Ru substituting for Si at the (112)[1-10] symmetric tilt grain boundary in C11b MoSi2, one solute atom per 0.82 nm² / RPBE (remark: not checked against measurements; the solute relaxes over 1 Å off that site) / segregation energy from a substitutional site in bulk MoSi2 (negative if bound) (most stable site): -2.42 eV
Cl replacing Si at the coincidence heterointerface of the tetragonal polymorph of MoSi2, (110) face, and the N-terminated (111) face of TiN, solute coverage 1 atom per 0.71 nm², 4:9 coincidence cell, 0.1° rotation, TiN strained 0.9% and 0.6% / RPBE (remark: not checked against measurements; an idealized interface, with no sites tried inside the TiN) / segregation energy from a substitutional site in bulk MoSi2 (negative if bound) (most stable site): -2.77 eV
C substituting for Si at the coincidence interface of tetragonal MoSi2(110) with Si-terminated 3C-SiC(111), most open Si site substituted (one solute per 0.71 nm²), 4:9 commensurate cells, misorientation 0.1°, SiC strains -2% and -2.3% / r²SCAN (remark: not checked against measurements; an idealized interface, with no sites tried inside the SiC; a lower, rearranged form isn't counted; the solute relaxes over 1 Å off that site) / segregation energy from a substitutional site in bulk MoSi2 (negative if bound): -0.65 eV
S substituting for Si at the coincidence interface of tetragonal MoSi2(110) with N-terminated wurtzite AlN(000-1), most open Si site substituted (one solute per 0.71 nm²), 4:9 commensurate cells, misorientation 0.1°, AlN strains -2.8% and -3.1% / r²SCAN (remark: not checked against measurements; an idealized interface, with no sites tried inside the AlN) / segregation energy from a substitutional site in bulk MoSi2 (negative if bound): -1.42 eV
Si substituting for Mo at the coincidence interface of tetragonal MoSi2(110) with β-Si3N4(0001), substituting for Mo 1.1 Å from the interface plane, one antisite atom per 0.53 nm², matched at 3:1 surface cells, rotated by 29.9°, Si3N4 strained by 3.1% and 2.8% / r²SCAN (remark: not checked against measurements; an idealized interface, with no sites tried inside the Si3N4; the two sides sheared, so it depends on the coverage) / segregation energy from a substitutional site in bulk MoSi2 (negative if bound): -4.77 eV
As on the Si site at the coincidence interface between tetragonal MoSi2(110) and Ta-terminated TaN(0001) in the WC structure, solute coverage 1 atom per 0.71 nm², 4:9 coincidence cell, 0.1° rotation, TaN strained 2.8% and 2.5% / PBEsol (remark: not checked against measurements; an idealized interface, with no sites tried inside the TaN) / segregation energy from a substitutional site in bulk MoSi2 (negative if bound) (most stable site): -0.23 eV